Within HSE, a complex of vanadium at the silicon position and sulfur at the carbon position in 4H-SiC (4H polytype, charge +1, spin 1, on the quasi-cubic site of C and the quasi-cubic site of Si, about C3v symmetry, nucleus: S with 3 Si at 2.18 Å and 1 V at 2.31 Å, part of the defect, 2.31 Å from the atom with the most spin) is found to have a C_Q(³³S) of 7.49 MHz, a η of 0.00, a spin-up minus spin-down electron count in the atom's Voronoi cell of 0.031 electrons, a PAW-sphere s spin population of the atom of -0.004 electrons, a l = 1 component of the spin population in the atom's PAW sphere of -0.018 electrons and a d-projected spin magnetization within the atom's PAW sphere of 0.017 electrons.

Within PBEsol on HSE06 geometries, a S_O-Ge_Si pair in alpha-quartz SiO2 (#154) (charge +1, spin 1/2, about C1 symmetry, nucleus: S with 1 Si at 2.18 Å and 1 Ge at 2.25 Å, part of the defect and with the most spin) is found to have a C_Q(³³S) of -21.6 MHz and a spin-up minus spin-down electron count in the atom's Voronoi cell of 0.695 electrons.

Within DD-PBE0 on HSE06 geometries, a S_O-F_O pair in monoclinic HfO2 (charge 0, spin 1/2, on the O site with 3 Hf at a mean 2.08 Å and the O site with 3 Hf at a mean 2.08 Å, about C1 symmetry, nucleus: S with 4 Hf at 2.40 to 3.03 Å, 1 F at 2.63 Å and 2 O at 2.73 to 2.75 Å, part of the defect, 2.4 Å from the atom with the most spin) (remark: this charge is never the stable one) is found to have a C_Q(³³S) of -7.06 MHz and a spin-up minus spin-down electron count in the atom's Voronoi cell of 0.018 electrons.

Within r2SCAN on HSE06 geometries, Fe on Ga's site next to S on N's site in wurtzite GaN (P63mc) (charge +1, spin 5/2, about C3v symmetry, nucleus: S with 3 Ga at 2.26 Å and 1 Fe at 2.29 Å, part of the defect, 2.29 Å from the atom with the most spin) is found to have a C_Q(³³S) of 0.95 MHz and a spin-up minus spin-down electron count in the atom's Voronoi cell of 0.139 electrons.